Crystal; Space group; Method; Result
Ti₂NbMo₂; R3̄m; r2SCAN; bulk modulus 177 GPa
C₁₂H₂₂N₁₀O₈; P1̄; r²SCAN + spin-orbit coupling; "valence spin splitting 0.00 meV; valence spin splitting coefficient α 0.00 eV Å; conduction spin splitting 0.00 meV; conduction spin splitting coefficient α 0.00 eV Å"
MgAu₅; C2/m; r2SCAN; "nearest neighbours (Au–Au) 2.87 Å; nearest neighbours (Mg–Au) 2.88 Å"
C₁₀H₁₂CdN₄O₄; P1̄; r²SCAN+rVV10; "electron mass (at 14° from the normal to the ac plane) 2.7 m_e; electron mass (at 6° from a) 3.5 m_e; electron mass (at 3° from the normal to the ab plane) 20 m_e"